{"compound": "t-phase ZrO2 (P42/nmc) with 12.5% Al (cation-site basis) and 3.12% compensating O vacancies (O-site basis)", "system": "clamped to the polar phase's (001) plane at 0% biaxial strain, in its own lowest orientation, one quasi-random Zr28Al4O62 cell", "method": "PBEsol", "remark": "the same calculation in r2SCAN+rVV10 missed its lab check; the tetragonal cell is distorted, and is tetragonal only on average", "energy relative to the monoclinic film [meV per formula unit]": 8.5}